First-principles data

Formula, Case, Theory, Remark, Result
"a-InGaZnO4 (low density, 5.53 g/cc)", "Ga atom (bonded to 4 O at 1.81 to 1.87 Å), defect-free, quenched sample 4", LAK on r2SCAN geometries, such values missed their lab check; a learned potential made the glass, quadrupole coupling C_Q of ⁷¹Ga 19.2 MHz
amorphous form of Ga2O3, "Ga atom (bonded to 4 O; 3.89 Å from the defect) at an O vacancy holding one H (charge -1; as H on metal; the missing O was bonded to 3 Ga; nearest metals Ga at 1.7 Å, Ga at 1.8 Å, Ga at 2.5 Å, Ga at 3.0 Å and Ga at 3.7 Å)", r²SCAN, "such values missed their lab check; a learned potential made the glass; metals trap two of the electrons, and in HSE06 such forms are almost never as stable as charge +1", quadrupole coupling C_Q of ⁷¹Ga -20.9 MHz; field-gradient asymmetry η 0.71